{"formula": "double perovskite Ca2InO6Ta", "case": "(0 1 0)-oriented surface", "xc": "r²SCAN+rVV10", "surface energy σ [J/m2]": 1.6}